Simulation summary

adsorbate-free Pt(111), O atom (in ClMoO2; bonded to Mo) of the adsorbed product of the step MoO2Cl2 → MoO2Cl* + Cl*, surface coverage 0.94 nm⁻² by RPBE ΔSCF on r²SCAN+rVV10 geometries (remark: not checked against measurements; the program warned about the relaxation's electronic state; the product may have lower forms) → ΔBE(O 1s) vs. O bonded to Mo in MoO2Cl2(g) (adsorbate-free surface work function Φ added) -2.99 eV